Simulation summary

crystal	case	functional	remark	result
(101)-oriented alpha-cristobalite SiO₂ with 4.9 Q3 Si-OH surface sites per nm²	band of the O-H stretch of weakly hydrogen-bonded OH bonded to Si (3 modes per cell) at the reacting site after the step O-SiMe3* + WF6 → O-WF5* + SiMe3F (earlier: SiMe3(NMe2) binds at O-H and loses NMe2 as HNMe2), supercell cross-section 1.6 nm²	rev-vdW-DF2	the product may have lower forms	⟨d⟩ of the stretching bonds 0.976 Å
wurtzite GaN with Ca on 8.33% of the cation sites and Zr on 8.33% of the cation sites	(0001) film at -2% biaxial strain, one quasi-random Ga40Ca4Zr4N48 cell, uniform polarization reversal through the layered hexagonal structure	r²SCAN+rVV10	this method missed its lab check; real films switch at far lower fields	intrinsic Ec from the steepest slope of the path (forward) 44.0 MV/cm; Ec,int from the path's maximum slope, backward direction 43.1 MV/cm